DFT results

L21 TiCu2Al, at a pressure of 4 GPa
functional: r2SCAN
calculated E_g: 0.00 eV